{"formula": "ThIrPb", "sg": "P-62m, hexagonal", "xc": "AM05", "remark": "doubtful: it includes the strain energy of another functional's geometry", "formation energy [eV per atom]": -0.60}
{"formula": "2H-SiC", "sg": "P6₃mc, hexagonal", "case": "started as wurtzite", "xc": "GGA-PBE", "formation energy [eV per atom]": -0.27, "experiment": "SiC (cubic, F-43m): formation enthalpy = -65 kJ/mol"}
{"formula": "V2SiN2S2", "sg": "P-6m2", "xc": "GGA-PBEsol", "formation energy [eV per atom]": -1.00}
{"formula": "Bi₃Mn₂FeO₉", "sg": "C2/m, monoclinic", "xc": "PBE+U", "formation energy [eV per atom]": -1.73}
{"formula": "Ga₂NP", "sg": "P3m1, trigonal", "xc": "RPBE", "remark": "doubtful: it includes the strain energy of another functional's geometry", "formation energy [eV per atom]": -0.04}
{"formula": "AgBiPI", "sg": "R3m, rhombohedral", "xc": "GGA-PBEsol", "formation energy [eV per atom]": -0.09}
{"formula": "Pb₂HfTiO₆", "sg": "Pmm2, orthorhombic", "xc": "GGA-PBE", "formation energy [eV per atom]": -2.46}
{"formula": "antiperovskite Cr₃GaN", "xc": "r²SCAN", "formation energy [eV per atom]": -0.11}
{"formula": "In₃Ga₂AlP₆", "sg": "Cm, monoclinic", "xc": "GGA-PBEsol", "formation energy [eV per atom]": -0.30}
{"formula": "TaSiC₂", "sg": "P3m1, trigonal", "xc": "GGA-PBE", "formation energy [eV per atom]": -0.04}
{"formula": "ZrTaSi₂", "sg": "Cmmm, orthorhombic", "xc": "PET-MAD-S 1.6 (machine-learned potential)", "formation energy [eV per atom]": -0.36}
{"formula": "LiPbAlP2", "sg": "Pmmm", "xc": "DFT-LDA", "formation energy [eV per atom]": -0.04}
{"formula": "Ti₂TaMoSi₄", "sg": "Pmm2, orthorhombic", "xc": "GGA-PBE", "formation energy [eV per atom]": -0.38}
{"formula": "NiCu", "sg": "P-6m2, hexagonal", "xc": "WC", "formation energy [eV per atom]": 0.03}
{"formula": "AgHgIn6", "sg": "P-6m2", "xc": "PET-MAD-S 1.6 (machine-learned potential)", "remark": "doubtful: it relaxed to a cell whose proportions differ from the given one's by over 8%", "formation energy [eV per atom]": 0.05}
{"formula": "BaSeO4", "sg": "F-43m", "xc": "GGA-PBEsol", "formation energy [eV per atom]": -1.54, "experiment": "BaSeO4 (Pnma): formation enthalpy = -280 kcal/mol (298 K)"}
{"formula": "Pt₃TeSe₅", "sg": "Cm, monoclinic", "xc": "PBE+D3(BJ)", "formation energy [eV per atom]": -0.37}
{"formula": "YCo₃AlSi", "sg": "P6₃/mmc, hexagonal", "xc": "GGA-PBE", "formation energy [eV per atom]": -0.55}
{"formula": "W₂Mo₂STe₇", "sg": "Cm, monoclinic", "xc": "GGA-PBE", "remark": "doubtful: it includes the strain energy of another functional's geometry", "formation energy [eV per atom]": -0.21}
{"formula": "Ti₂NiCu", "sg": "P2₁/m, monoclinic", "xc": "r²SCAN", "formation energy [eV per atom]": -0.23}
{"formula": "Ge₂CO₂", "sg": "I-4m2, tetragonal", "xc": "r²SCAN+D3(BJ)", "formation energy [eV per atom]": -0.78}
{"formula": "TaVC2", "sg": "R-3m", "xc": "DFT-LDA", "formation energy [eV per atom]": -0.57}
{"formula": "AgGaO2", "sg": "P4/mmm", "xc": "DFT-LDA", "remark": "doubtful: it includes the strain energy of another functional's geometry", "formation energy [eV per atom]": -0.81}
{"formula": "tetragonal TlInTe₂", "xc": "r²SCAN", "formation energy [eV per atom]": -0.49}